Simulation summary

With r²SCAN, we obtain for the chlorine-on-oxygen substitutional defect in amorphous indium-gallium-zinc oxide (In:Ga:Zn molar ratio of 2:1:2) (O site with d(O–Ga) = 1.94 Å, d(O–Zn) = 1.98, 1.99 Å and d(O–In) = 2.22 Å in the defect-free cell, ε_F at CBM, μ = ½E(Cl₂) and ½E(O₂)) (remark: a learned potential made the glass; not checked against measurements; one site in one model; in a larger cell the conduction band may take its electrons; includes a lasting rearrangement of the glass) a formation energy in charge state -1 of 3.73 eV.
With HSE06, we obtain for interstitial H near the SiO₂/4H-SiC interfaces on both polar faces (4.7 Å into the 4H-SiC from interface 2, the C face, (000-1), of 4H-SiC against SiO2, bonded to 1 C + 1 Si at charge +1, bonded to 3 Si at charge -1, Fermi level at the VBM of 4H-SiC, against H2 molecules) (remark: one site in one model; not checked against measurements) a defect formation energy in charge state +1 of 0.60 eV, a defect formation energy in charge state 0 of 2.96 eV and a defect formation energy in charge state -1 of 4.20 eV.
Calculations on CCHC(O)CHCC adsorbed on Mo(110) with r2SCAN+rVV10//rev-vdW-DF2 (remark: the same calculation in rev-vdW-DF2 missed its lab check) yield a formation energy relative to CH₄(g), H₂O(g) and H₂(g) of 5.52 eV.
Calculations on N on O's site in amorphous InGaZnO4 (cooled at 270 K/ps) (at an O site originally bonded to Zn at 1.93 Å, In at 2.06 Å, In at 2.13 Å, Fermi level at the conduction band minimum, against ½N2 and ½O2) with HSE06 (remark: a learned potential made the glass; not checked against measurements, and a related check on crystals missed; a single hole may be bound too weakly; one site in one model) yield a formation energy in charge state 0 of 4.64 eV.
Calculations on N(CH3)2 adsorbed on W(110) with RPBE//rev-vdW-DF2 (remark: the same calculation in rev-vdW-DF2 missed its lab check) yield a formation energy relative to CH₄(g), NH₃(g) and H₂(g) of 1.77 eV.
With r2SCAN+rVV10//rev-vdW-DF2, we obtain for SiH₂F on the Mo/Si-terminated (110) surface of tetragonal MoSi₂ (remark: the same calculation in rev-vdW-DF2 missed its lab check) a formation energy relative to HF(g), SiH₄(g) and H₂(g) of -2.34 eV.
With r2SCAN+rVV10//rev-vdW-DF2, we obtain for Rh(acac) adsorbed on Al/Rh-terminated RhAl(110) (acac: acetylacetonate) (remark: the same calculation in rev-vdW-DF2 missed its lab check) a formation energy relative to Rh(s), CH₄(g), H₂O(g) and H₂(g) of 5.27 eV.
With HISS, we obtain for interstitial O atom in the vicinity of the a-Al₂O₃/a-InGaZn₄O₇ interface (2.5 Å into the amorphous InGaZn4O7 from interface 2, bonded to 3 In at charge 0, bonded to 3 In at charge -2, Fermi level at the VBM of amorphous InGaZn4O7, against O2 molecules) (remark: one site in one model; includes a wider rearrangement of the stack; not converged with the cell's size; not checked against measurements) a defect formation energy in charge state -2 of 5.44 eV.
Calculations on CH3CH2CH2C adsorbed on N/Ti-terminated TiN(100) with rev-vdW-DF2 (remark: this method missed its lab check) yield an energy of formation from CH₄(g) and H₂(g) of 4.02 eV.
Calculations on the nitrogen-on-oxygen substitutional defect in amorphous indium-gallium-zinc oxide (In:Ga:Zn molar ratio of 2:2:1) (site: O, original coordination: 2 Ga (1.83, 1.87 Å) + 1 In (2.19 Å), Fermi level: CBM, reference states: ½N₂ and ½O₂) with HISS (remark: a learned potential made the glass; not checked against measurements, and a related check on crystals missed; one site in one model) yield a formation energy in charge state +1 of 6.74 eV and a formation energy in charge state -1 of 4.19 eV.
With r2SCAN+rVV10//rev-vdW-DF2, we obtain for CCHC(C)CHCHCC on Ru(0001) (remark: the same calculation in rev-vdW-DF2 missed its lab check) an energy of formation from CH₄(g) and H₂(g) of 9.13 eV.
With r²SCAN, we obtain for an interstitial N2 molecule in amorphous In-Ga-Zn oxide (In:Ga:Zn = 5:1:3) (at a site beside a void where it rests at charge 0 as an N2 molecule, with N bonded to Zn at 2.18 Å, and N bonded to In at 2.53 Å, Fermi level at the conduction band minimum, against N2 gas) (remark: a learned potential made the glass; not checked against measurements; without dispersion; one site in one model) a formation energy in charge state 0 of 1.34 eV.
Calculations on Ir(CH₂CHCH₂)(CO)₂/IrAl(110) with mixed Al/Ir termination with optB88-vdW//rev-vdW-DF2 (remark: the same calculation in rev-vdW-DF2 missed its lab check) yield a formation energy relative to Ir(s), CH₄(g), H₂O(g) and H₂(g) of 4.50 eV.
Calculations on N(CH₃)₂ on Si-precovered (8.8 nm⁻²), Si-terminated C54-TiSi₂(111) (lateral cell area: 1.82 nm²) with rev-vdW-DF2 (remark: this method missed its lab check on clean surfaces; the surface itself rearranges; the search may have missed a lower arrangement of the layer) yield a formation energy relative to CH₄(g), NH₃(g) and H₂(g) of 1.01 eV.
Calculations on the fluorine-on-oxygen substitutional defect in amorphous indium-gallium-zinc oxide (In:Ga:Zn molar ratio of 2:3:1) (nearest neighbors of the original O atom: Ga (1.86 Å), Zn (2.05 Å), In (2.10 Å), In (2.30 Å), E_F = E_C, vs. ½F₂ and ½O₂) with r²SCAN (remark: a learned potential made the glass; not checked against measurements; one site in one model) yield a formation energy in charge state +1 of -0.91 eV and a formation energy in charge state -1 of 1.62 eV.
Calculations on interstitial hydrogen in amorphous indium zinc oxide (In:Zn = 1:2) (mean across sites, E_F at CBM, reservoir ½H₂) with HSE06 (relaxed in HSE06) (remark: a learned potential made the glass; not checked against measurements) yield a formation energy in charge state +1 of -0.94 eV.